Calculated properties

## FeCoPtNi (space group Pmmm)
PBEsol results
remark: doubtful: it includes the strain energy of another functional's geometry
energy of formation: -0.12 eV/atom

## CdPbO2 (space group P4mm)
LDA results
energy of formation: -1.12 eV/atom

## In2AsSb (space group P3m1)
r²SCAN+D3(BJ) results
remark: doubtful: it includes the strain energy of another functional's geometry
energy of formation: -0.26 eV/atom

## KFe2As2 (space group I4/mmm)
SCAN results
remark: doubtful: it includes the strain energy of another functional's geometry
energy of formation: -0.28 eV/atom

## K3Bi2PS6 (space group P-3m1)
LDA results
remark: doubtful: it includes the strain energy of another functional's geometry
energy of formation: -0.74 eV/atom

## TaSbO5 (space group Cmmm)
revPBE results
energy of formation: -1.90 eV/atom

## KVF4 (space group Pmmn)
PBE+U results
energy of formation: -3.22 eV/atom

## SnSi4Ge5 (space group Cm)
PBE+rVV10L results
remark: doubtful: it includes the strain energy of another functional's geometry
energy of formation: 0.06 eV/atom